First-principles data

Rh2ZnO4 (Fd-3m) was studied in DFT (r2SCAN), where its electron density of states mass equals 1.9 m_e, its effective density of conduction states at 300 K equals 6.5e+19 per cm³, its distance to the next conduction band equals 0.00 eV, its hole mass equals 3.0 m_e, its hole density of states mass equals 8.9 m_e and its effective density of valence states at 300 K equals 6.7e+20 per cm³. BHSe (C2/m) was studied in r²SCAN+rVV10 shifted to the HSE06 gap, where its refractive index at 589 nm (at 33° from c) equals 2.00, its refractive index at 589 nm (at 33° from a) equals 2.19 and its refractive index at 589 nm (along b) equals 2.41. Within DFT (r2SCAN), Cd11Ba (I41/amd) is found to have a plasma frequency of 3.67 eV, a rms Fermi velocity of 7.70 ×10⁵ m/s, a resistivity times mean free path of 30.6 ×10⁻¹⁶ Ω m², a lowest plasma frequency of 3.31 eV, a highest plasma frequency of 3.84 eV and a resistivity times mean free path along best axis of 28.5 ×10⁻¹⁶ Ω m². Ga4Fe3 (C2/m) was studied in DFT (r2SCAN), where its elastic constant (C44) equals 85.7 GPa, its elastic constant (C55) equals 82.9 GPa, its elastic constant (C66) equals 71.2 GPa, its elastic constant (C15) equals -9.4 GPa, its elastic constant (C25) equals 1.5 GPa and its elastic constant (C35) equals 11.2 GPa. CsCuIF (P3m1) was studied in r²SCAN+rVV10, where its nearest neighbours (Cu–F) equals 1.99 Å, its nearest neighbours (Cu–I) equals 2.63 Å and its nearest neighbours (Cs–F) equals 2.76 Å. Within r²SCAN + SOC, ThHTeBr (R3m) is found to have a r2SCAN gap with the coupling of 2.01 eV. Pb2PdEu (Cmcm) was studied in DFT (r2SCAN), where its mean Bader charge (Eu) equals 1.28 e, its mean Bader charge (Pd) equals -0.76 e and its mean Bader charge (Pb) equals -0.26 e. Ag2GeSe2S (Cmc21) was studied in r²SCAN+rVV10, where its electron mass (along c) equals 0.095 m_e, its electron mass (along b) equals 0.16 m_e and its electron mass (along a) equals 0.18 m_e. In3TbPm2Se6 (C2/m) was studied in r²SCAN+rVV10 shifted to the HSE06 gap, where its refractive index at 589 nm (along a) equals 3.29, its refractive index at 589 nm (along b) equals 3.29 and its refractive index at 589 nm (perpendicular to the ab plane) equals 3.66. Within DFT (r2SCAN), ZrHfEuRaO6 (F-43m) is found to have a mean electron effective mass of 0.51 m_e. C8H4CuN4NiS4 (P42/mmc) was studied in r²SCAN+rVV10, where its net magnetic moment equals 0.04 μB/atom. CrCaO3 (P-1) was studied in r²SCAN+U, where its formation energy equals -2.59 eV/atom. Within DFT (r2SCAN), Ga2Ag9Ba3 (Immm) is found to have an interband ε2 (0.5 eV) of 84, an interband ε2 (0.75 eV) of 59, an interband ε2 (1 eV) of 35, an interband ε2 (1.25 eV) of 29, an interband ε2 (1.5 eV) of 21 and an interband ε2 (2 eV) of 13. Within r²SCAN+U, Sr3CrV2O9 (P-3m1) is found to have a states at the Fermi level per eV per atom of its element (Sr 4d) of 0.018, a states at the Fermi level per eV per atom of its element (Cr 3d) of 0.080, a states at the Fermi level per eV per atom of its element (V 3d) of 1.03 and a states at the Fermi level per eV per atom of its element (O 2p) of 0.064. CsBaCoF6 (Imma) was studied in r²SCAN+U, where its Neel temperature equals 24 K, its mean field temperature equals 94 K, its Curie Weiss temperature equals -94 K, its magnon bandwidth equals 12 meV, its fastest magnon speed equals 6.9 km/s and its slowest magnon speed equals 1.5 km/s. La2Pt3Zn4Ga (P-4m2) was studied in DFT (r2SCAN), where its field gradient Vzz (La) equals 4.62 ×10²¹ V/m², its field gradient's asymmetry (La) equals 0.33, its quadrupole coupling size (La) equals 23.0 MHz, its highest NQR line (La) equals 4.88 MHz, its field gradient Vzz (Ga) equals -4.88 ×10²¹ V/m² and its field gradient's asymmetry (Ga) equals 0.00. Y2CeLi3S6 (C2/m) was studied in DFT (r2SCAN), where its site moments (Ce) equals 0.99 μB. Bi3Ca4Sr2F2 (I4/mmm) was studied in r²SCAN+rVV10, where its reflectance (450 nm) equals 36 %, its reflectance (550 nm) equals 32 %, its reflectance (633 nm) equals 25 % and its reflectance (650 nm) equals 24 %. Within DFT (r2SCAN), Bi2Ni4Zr2HfSb2 (I-42m) is found to have a mean Bader basin volume (Hf) of 14.9 Å³, a mean Bader basin volume (Zr) of 14.9 Å³, a mean Bader basin volume (Ni) of 16.7 Å³, a mean Bader basin volume (Bi) of 28.5 Å³ and a mean Bader basin volume (Sb) of 29.2 Å³. Within DFT (r2SCAN), Cu2Sc5Sb (I4/mcm) is found to have a mean Bader basin volume (Sc) of 13.7 Å³, a mean Bader basin volume (Cu) of 26.9 Å³ and a mean Bader basin volume (Sb) of 39.2 Å³. Mg5Pt6Ge (Cmmm) was studied in DFT (r2SCAN), where its unscreened plasma energy of free electrons equals 6.10 eV, its least unscreened plasma energy over polarisations equals 5.12 eV, its lowest plasmon equals 17.69 eV, its plasmonic quality −ε1/ε2 at 633 nm equals 0.39, its sunlight absorbed by an opaque piece equals 35 % and its daylight through a 10 nm film equals 29 %. Within DFT (r2SCAN), Cu3Ba2O4Br2 (I4/mmm) is found to have an elastic constant (C11) of 165 GPa, an elastic constant (C12) of 72.9 GPa, an elastic constant (C13) of 29.0 GPa, an elastic constant (C33) of 43.1 GPa, an elastic constant (C44) of 14.8 GPa and an elastic constant (C66) of 32.3 GPa. Hf4GaC2As (P-6m2) was studied in DFT (r2SCAN), where its field gradient Vzz (Ga) equals -16.7 ×10²¹ V/m², its field gradient's asymmetry (Ga) equals 0.00, its quadrupole coupling size (Ga) equals 69.2 MHz, its highest NQR line (Ga) equals 34.6 MHz, its field gradient Vzz (C) equals 0.16 ×10²¹ V/m² and its field gradient's asymmetry (C) equals 0.00. Within DFT (r2SCAN), PtTa3 (Pm-3n) is found to have a states at Fermi level with spin-orbit coupling of 1.10 per eV per atom and a cohesive energy with spin-orbit coupling of 7.40 eV/atom.